Computed values

bare RuAl(110) surface, C atom (bonded to H, N and C, and to Al and Ru of the surface) of intact adsorbed pyridine, 1.00 nm⁻² coverage by r²SCAN+rVV10 → d(C–H) 1.13 Å, d(C–N) 1.40 Å, d(C–C) 1.47 Å, length of the C-Al bond to the substrate 2.17 Å, length of the C-Ru bond to the substrate 2.31 Å, z coordinate relative to the highest non-hydrogen atom of the slab without adsorbate 1.7 Å